DFT results

With HSE06 on r²SCAN+rVV10 geometries, we obtain for 2H-WS2:Te (P63/mmc, 6.25% S-site substitution, [Te] = 2.3×10²¹ cm⁻³) (periodically doped bulk layered solid, neutral dopants, cell held at the pristine r2SCAN+rVV10 size and shape, no spin-orbit interaction) (remark: not checked against measurements; other states lie between the host-like edges) a calculated occupied–unoccupied gap of the doped cell on the sampled k-grid of 1.378 eV. With TASK on r²SCAN+rVV10 geometries, we obtain for 2H-WSe2 (P63/mmc) substitutionally doped with ruthenium to 6.7×10²⁰ cm⁻³ (4.17% of the tungsten sites) (no SOC, bulk layered, periodic neutral dopants at the undoped r2SCAN+rVV10 lattice constants, mm2 site) (remark: not checked against measurements; another form is close in energy, and other methods may prefer it; other states lie between the host-like edges) a calculated occupied–unoccupied gap of the doped cell on the sampled k-grid of 0.512 eV.